Within r²SCAN, Pd32Ga3Te9 (R3, No. 146) is found to have a volume of 16.5 Å³ per atom.
ScPt6Sn (Fm-3m) was studied in r²SCAN, where its density equals 17.29 g/cm³, its energy above competing phases equals 22 meV/atom, its cohesive energy equals 5.92 eV/atom and its states at Fermi level equals 0.44 per eV per atom.